First-principles data

Within PBEsol, the band of the bend of OH bonded to Si (mixed with the motion of the slab's own bonds; one mode per cell) at the reacting site before the step O-HfCl3* + H → O-HfCl2* + HCl (earlier: HfCl4 binds at O-H and loses Cl as HCl) on α-cristobalite SiO$_2$(101) surface with 4.9 single silanol groups per nm² (in-plane cell area of 1.6 nm²) (remark: not checked against measurements; less sure, as it couples to atoms that were held) is found to have an infrared intensity (per cell, field normal to the surface) of 41 km/mol.